Calculated properties

| crystal | space group | system | method | remark | result |
|---|---|---|---|---|---|
| La6Cu3Ni | #38 | uniaxial [010] strain of +1% | r2SCAN meta-GGA | - | maximum distance from Ni to its first-shell neighbors 3.175 Å; ⟨ε_⊥⟩ -0.353 % |
| face-centered cubic metallic silver | - | uniaxial [110] strain of +1% | HSE12s | - | DOS within ~0.2 eV of E_F 0.235 states/eV per atom; mean magnitude of the group velocity on the Fermi surface 16.17 10⁵ m/s |
| Cu3Au3Ga2 | #69 | - | rMS-RPBEl | - | calculated band gap 0.00 eV |
| RbNiBiF6 | #143 | - | r2SCAN meta-GGA | - | lowest ω_opt(Γ) (< 0 if imaginary) 80.85 cm^-1 |
| ordered Ag2Te0.5Se0.5 | #99 | - | r²SCAN+D3(BJ) | - | calculated band gap 0.55 eV |
| Ga3Al2N4As | #160 | - | DFT-LDA | doubtful: it includes the strain energy of another functional's geometry | E_f -0.89 eV per atom |
| Cu3AgCl4 | I-42m | - | GGA-PBEsol | - | lowest ω_opt(Γ) (< 0 if imaginary) 17.18 cm^-1 |
| GeAs2STe3 | #160 | - | rev-vdW-DF2 | - | volume per atom 27.2 Å³/atom |
| Ga6As5N | #157 | - | GGA-PBEsol | - | bulk modulus B_0 80 GPa |
| CaCdAsH | #186 | uniaxial [11-20] strain of +0.5% | HSE06 hybrid DFT | - | volume per atom 20.5 Å³/atom |
| LiHg2AlSe4 | #82 | (110)-plane biaxial strain: +2% | r2SCAN meta-GGA | - | strain-induced change in total energy 5.141 meV per atom; half-trace of the in-plane stress tensor (compression negative) 1.562 GPa |
| La2CF2 | #164 | - | HSE06 hybrid DFT | - | calculated min. direct gap 1.594 eV; direction-averaged hole mass m_h (harmonic mean) 2.242 m_e |
| RaIn2Br6 | #146 | - | r²SCAN+D3(BJ) | - | lowest ω_opt(Γ) (< 0 if imaginary) 21.85 cm^-1 |
| SrZn2AlSi | Imm2 | - | GGA-PBEsol | - | lowest ω_opt(Γ) (< 0 if imaginary) 106.7 cm^-1; λ 0.227; electronic mean free path ℓ at 300 K 17.29 nm |
| AlTiZnGa | Pmmm | - | HSE06 hybrid DFT | - | lowest ω_opt(Γ) (< 0 if imaginary) 157.2 cm^-1 |
| K2LaYTe4 | #10 | - | GGA-PBEsol | - | direction-averaged hole mass m_h (harmonic mean) 0.401 m_e; G_H 16.69 GPa; Hill-averaged Young's modulus 41.85 GPa; largest normal-mode wavenumber at the simulation cell's Brillouin-zone center 166.8 cm^-1; Hill-averaged Poisson ratio 0.254; polycrystalline P-wave velocity 3.276 km s⁻¹ |